Computed values

r2SCAN run on Pd3In (space group Pmmn, No. 59) finished: Pd 4d partial density of states at the Fermi level per eV per Pd atom = 0.26, In 5s partial density of states at the Fermi level per eV per In atom = 0.072, In 5p partial density of states at the Fermi level per eV per In atom = 0.30